First-principles data

1. zinc-blende GaAs in F-43m, Os on Ga's site, charge 0, spin 1/2, about C3v symmetry, nucleus: As with 1 Os at 2.40 Å and 3 Ga at 2.46 Å, 2.4 Å from the atom with the most spin: DFT-HSE06 (remark: sensitive to the k-mesh; the isotropic part lacks core polarization; in a test radical the isotropic part was over 25% off the all-electron value) Fermi contact hyperfine constant of ⁷⁵As 129 MHz, b(⁷⁵As) (anisotropic hf term, A∥ = a + 2b) 19.8 MHz